Simulation summary

Within r2SCAN+DMFT at 600 K with a fixed double counting, paramagnetic, Co3InC (Pm-3m) is found to have a paramagnet's gap by DMFT of 0.0 eV, a largest instantaneous local moment along one axis by DMFT of 1.42 μB and a paramagnet's largest lasting local moment along one axis by DMFT of 0.26 μB.
BaInO3 (Pm-3m) was studied in DFT-r2SCAN, where its energy of formation equals -2.01 eV per atom.
Ni8PdS8 (Fm-3m) was studied in DFT-r2SCAN, where its bulk modulus equals 103 GPa.
Within G₀W₀@HSE06, iron titanium trioxide (P-1) is found to have a least direct gap within one spin by G0W0 from HSE06 of 2.56 eV, a splitting of the conduction edge between the spins by G0W0 from HSE06 of 0.00 eV, a band gap by G0W0 from HSE06 of 2.49 eV and a splitting of the valence edge between the spins by G0W0 from HSE06 of 0.00 eV.